Calculated properties

monoclinic WMo2S2Se4 in Cm
functional: r²SCAN+D3(BJ)
formation energy per atom: -0.8 eV/atom

hexagonal SrPdSb in P63/mmc
functional: PET-OMAD-S (machine-learned potential)
B0: 57 GPa

tetragonal Li2TlPO4 in I-42m
functional: HSE
theoretical VBM–CBM gap: 4.5 eV

kesterite Cu2CdGeS4 in I-4
functional: MS0
conduction-band effective mass: 0.14 m_e